alpha-quartz O2Si, complex formed by S substituting for O and Mg substituting for Si, charge 0 / r²SCAN / q_Bader(O) for one atom 1.2 Å from the defect center: -1.36 e / q_Bader(O) for one atom 1.9 Å from the defect center: -1.57 e / q_Bader(O) for one atom 2.2 Å from the defect center: -1.58 e / q_Bader(Si) for one atom 2.8 Å from the defect center: 3.22 e / q_Bader(Si) for one atom 3.0 Å from the defect center: 3.09 e / q_Bader(Si) for one atom 3.1 Å from the defect center: 3.21 e
hydroxylated monoclinic HfO2(-111) surface (2.3 terminal OH/nm², 2.3 bridging OH/nm²), O atom (bonded to H and C, and to Hf of the surface; donating an H bond to O) of intact adsorbed BuOH, coverage 0.76 per nm² / r2SCAN on r2SCAN+rVV10 geometries / net Bader charge of the oxygen atom in the ground state: -1.27 e / final-state Bader charge of O, including the core-hole charge: -0.77 e / ΔN_Bader of the adsorbate (core-hole state minus ground state, overestimates charge transfer): 0.18